Simulation summary

- zirconium tungsten boride ZrWB4 (space group P-6m2, no. 187): DFT-PBE D(E) averaged from about 0.4 eV below to about 0.4 eV above E_F 0.193 states/eV per atom
- magnesium copper oxide MgCu2O3 (space group Cmc21, no. 36): DFT-PBEsol D(E) averaged from about 0.4 eV below to about 0.4 eV above E_F 0.788 states/eV per atom, spin polarization P close to the Fermi level -33.82 %, max. atomic spin moment m_s 0.463 Bohr magnetons [measured: MgCu2O3 (Pmmn): ordered moment 0.32 μB (for Cu)]